First-principles data

| crystal | symmetry | system | method | remark | result | experiment |
|---|---|---|---|---|---|---|
| WMoRu5Ir | Amm2 | +1.2% shear strain between [100] and [001] | MS2 | - | density of states within about 0.2 eV of the Fermi energy 0.784 states/eV per atom; E(ε) − E(0) 1.249 meV atom⁻¹; τ_shear 2.396 GPa | - |
| PtPdFe2 | C2/m | - | LAK | - | density of states within about 0.2 eV of the Fermi energy 0.697 states/eV per atom; average Fermi velocity 4.162 10⁵ m/s; spin polarization near the Fermi level -64.86 %; largest local magnetic moment (spin contribution) 3.165 μ_B | - |
| ZnAgIn2 | Fm-3m, No. 225 | keeping the Mg2AgZn lattice | DFT-PBE | - | density of states within about 0.2 eV of the Fermi energy 0.411 states/eV per atom; average Fermi velocity 13.60 10⁵ m/s; elastic tensor component C11 97.24 GPa; elastic tensor component C12 124.5 GPa; elastic tensor component C44 11.15 GPa | - |
| NbO2 | I4_1/amd, No. 141 | +1.5% isotropic strain within the (001) plane | DFT-PBEsol | - | density of states within about 0.2 eV of the Fermi energy 0.276 states/eV per atom; E(ε) − E(0) 10.83 meV atom⁻¹; mean biaxial stress (tension positive) 9.934 GPa | - |
| AuTe2I | Pmma, No. 51 | +3% equibiaxial strain in (010), other strain components zero | DFT-r2SCAN | doubtful | density of states within about 0.2 eV of the Fermi energy 0.147 states/eV per atom | - |
| Ag2Ni3Ru5 | Cmmm, No. 65 | - | DFT-PBE | - | density of states within about 0.2 eV of the Fermi energy 1.349 states/eV per atom | - |
| CoNi3Si4 | Pm | - | DFT-PBE | - | density of states within about 0.2 eV of the Fermi energy 0.303 states/eV per atom | - |
| NbMoS3Se | P3m1 | - | r2SCAN+rVV10 | - | density of states within about 0.2 eV of the Fermi energy 0.438 states/eV per atom | - |
| RuSi2 | Fm-3m, No. 225 | - | LDA+SOC | - | density of states within about 0.2 eV of the Fermi energy 0.739 states/eV per atom; average Fermi velocity 5.538 10⁵ m/s | - |
| WNbTe4 | P-6m2, No. 187 | uniaxial strain ε = +1% along [1-100] | DFT (LDA) | - | density of states within about 0.2 eV of the Fermi energy 0.569 states/eV per atom | - |
| TiMoS2Se2 | P3m1 | -1.5% uniaxial strain along [1-100], other dimensions held | PBE+D3(BJ) | doubtful | density of states within about 0.2 eV of the Fermi energy 0.221 states/eV per atom | - |
| bcc Sb | - | - | DFT-r2SCAN | - | density of states within about 0.2 eV of the Fermi energy 0.589 states/eV per atom; average Fermi velocity 14.77 10⁵ m/s; Voigt–Reuss–Hill shear modulus 23.79 GPa; modulus of elasticity (Hill average) 63.53 GPa; Poisson's ratio from the Hill-averaged bulk and shear moduli 0.336; longitudinal wave velocity of the polycrystalline aggregate 3.572 km s⁻¹ | Sb (R-3m): shear modulus = 19.719 GPa (wire), Young's modulus = 77.9 GPa (298 K), Poisson's ratio = 0.251; Sb (rhombohedral, R-3m): longitudinal speed of sound = 3140 m/s (293 K) |
| Ru3LaSi2 | P6/mmm, No. 191 | keeping the ThRu3Si2 lattice | DFT-PBEsol | - | density of states within about 0.2 eV of the Fermi energy 0.906 states/eV per atom | - |
| CrMoTe4 | P-6m2, No. 187 | - | rev-vdW-DF2 | - | density of states within about 0.2 eV of the Fermi energy 0.410 states/eV per atom; spin polarization near the Fermi level 67.52 %; largest local magnetic moment (spin contribution) 2.308 μ_B | - |
| ordered Ta0.8Nb0.2C | R-3m, No. 166 | - | SCAN | - | density of states within about 0.2 eV of the Fermi energy 0.328 states/eV per atom | - |
| rutile VO2 | - | - | DFT-PBEsol | - | density of states within about 0.2 eV of the Fermi energy 0.504 states/eV per atom; spin polarization near the Fermi level 82.57 %; largest local magnetic moment (spin contribution) 1.013 μ_B | - |
| CuSr2O2I2 | I4/mmm, No. 139 | uniaxial strain ε = -2.4% along [110] | PBE+D3(BJ) | doubtful | density of states within about 0.2 eV of the Fermi energy 0.138 states/eV per atom | - |
| SnCdSeTe | P3m1, No. 156 | - | DFT-PBE | - | density of states within about 0.2 eV of the Fermi energy 0.060 states/eV per atom | - |
| hcp Ru | - | external pressure of 10 GPa | MS2 | - | density of states within about 0.2 eV of the Fermi energy 0.752 states/eV per atom; average Fermi velocity 6.839 10⁵ m/s | - |
| In2SbBr | P-6m2, No. 187 | external pressure of 3 GPa | PBE+D3(BJ) | - | density of states within about 0.2 eV of the Fermi energy 0.387 states/eV per atom | - |
| CuNi2O3 | I4/mmm | - | LDA+U | - | density of states within about 0.2 eV of the Fermi energy 0.381 states/eV per atom; spin polarization near the Fermi level 48.88 %; largest local magnetic moment (spin contribution) 1.744 μ_B | - |
| FeCo7 | Fmmm | -2% biaxial strain in the (010) plane | DFT-PBE | - | density of states within about 0.2 eV of the Fermi energy 1.074 states/eV per atom; spin polarization near the Fermi level -71.41 %; largest local magnetic moment (spin contribution) 2.640 μ_B; E(ε) − E(0) 7.656 meV atom⁻¹; mean biaxial stress (tension positive) -5.539 GPa | - |
| W3MoC4 | Amm2 | +2.25% uniaxial strain along [100] | PW91 | - | density of states within about 0.2 eV of the Fermi energy 0.173 states/eV per atom | - |
| MoP | P-6m2, No. 187 | external pressure of 4.5 GPa | DFT-PBE | - | density of states within about 0.2 eV of the Fermi energy 0.388 states/eV per atom; average Fermi velocity 6.217 10⁵ m/s; Drude plasma energy ħω_p averaged over directions 5.508 eV; in-plane Drude plasma frequency 5.202 eV; intraband plasma energy for polarisation parallel to the c axis 6.075 eV; ρ_0λ averaged over transport directions 11.11 10⁻¹⁶ Ω m² | - |